Formula; Space group; Functional; Magnetic moment [μB per atom]
GaSi2; P-1; r2SCAN meta-GGA; 0.00